First-principles data

PbBrI (R3m), sheet, 1 layer / HSE06@PBE / calculated electronic band gap 3.49 eV